First-principles data

Compound, Space group, Case, Method, Remark, Result
bare α-Al2O3(0001), -, "Ta atom (bonded to 4 N, and to O of the surface) of intact adsorbed Ta(NtBu)(NEt2)3, coverage 0.73 per nm²", r2SCAN+rVV10, "partly dissociated, with a bond stretched by over 18%", shortest bond length Ta-N 1.78 Å; longest bond length Ta-N 2.37 Å; bond length Ta-O (to the surface) 2.18 Å; height above the adsorbate-free surface's top heavy atom 2.3 Å
Mg3CdTe4, P-43m, "Ir on Mg's site, an ordered alloy", r2SCAN+rVV10, -, "distance from the Ir atom to its nearest neighbour, Te (charge +2) 2.57 Å; displacement of the Ir atom from the lattice site (charge +2) 0.10 Å; distance from the Ir atom to its nearest neighbour, Te (charge 0) 2.67 Å; displacement of the Ir atom from the lattice site (charge 0) 0.01 Å; distance from the Ir atom to its nearest neighbour, Te (charge -1) 2.64 Å; displacement of the Ir atom from the lattice site (charge -1) 0.31 Å"
β-Si3N4(0001) covered with NH2 (6.0 nm⁻²) and NH (6.0 nm⁻²), -, "band of the wag of NH2 bonded to Hf and Si (one mode per cell) at the reacting site before the step N-Hf(NH2)(NEtMe)2* + NH3 → N-Hf(NH2)2(NEtMe)* + HNEtMe (earlier: Hf(NEtMe)4 binds at N-H and loses NEtMe as HNEtMe, then NH3 replaces the grafted group's NEtMe with NH2, releasing HNEtMe), lateral cell size 1.5 nm²", GGA-PBEsol, "not checked against measurements; rough, from few k-points", "infrared intensity (per cell, summed over both in-plane directions) 260 km/mol"
normal spinel MgAl2O4, -, substitutional Se impurity at the O site, HSE, -, "distance from the Se atom to its nearest neighbour, Al (charge 0) 2.30 Å; displacement of the Se atom from the lattice site (charge 0) 0.45 Å"
exchange reaction ScCl3(g) + Ga(CH3)3(g) → Sc(CH3)Cl2(g) + Ga(CH3)2Cl(g), -, -, ωB97M-V//ωB97X-D3(BJ), not checked against measurements, reaction enthalpy at 298 K 63.8 kJ/mol; Gibbs energy of reaction at 100 °C and 1 bar 54.8 kJ/mol; Gibbs energy of reaction at 200 °C and 1 bar 52.2 kJ/mol; Gibbs energy of reaction at 300 °C and 1 bar 49.6 kJ/mol; Gibbs energy of reaction at 400 °C and 1 bar 46.9 kJ/mol
WCl5(ads) on clean Pt(111), -, "intact molecule, surface coverage 0.94 nm^-2", r2SCAN+rVV10, the program warned about an electronic state, deformation energy of the surface 0.30 eV; deformation energy of the adsorbate 2.90 eV; interaction energy of the deformed adsorbate and surface -6.15 eV; nonlocal dispersion term of the adsorption energy -0.99 eV; zero-point energy change on adsorption 0.02 eV; highest harmonic wavenumber of the adsorbate 354 cm-1
amorphous ternary oxide containing indium and gallium in a mole ratio of 3 to 1, -, "In atom (bonded to 5 O; 3.42 Å from the defect) at an O vacancy holding one H (charge -1; as H on metal; the missing O was bonded to 4 In; nearest metals In at 2.0 Å, In at 2.3 Å, In at 2.3 Å, In at 2.3 Å and In at 3.6 Å)", LAK on r2SCAN geometries, "such values missed their lab check, which had only other elements; a learned potential made the glass; it may ionize in a larger cell; metals trap two of the electrons, and in HSE06 such forms are almost never as stable as charge +1", quadrupole coupling C_Q of ¹¹⁵In 297 MHz
a single Bi adatom at an A step (with a square microfacet) of Os(0001), -, -, transition-state theory on RPBE with r2SCAN+rVV10's prefactor, the same calculation in r2SCAN+rVV10 missed its lab check on barriers, rate per path of descending the step by a hop (25 °C) 2e+10 s⁻¹; rate per path of descending the step by a hop (100 °C) 4.4e+10 s⁻¹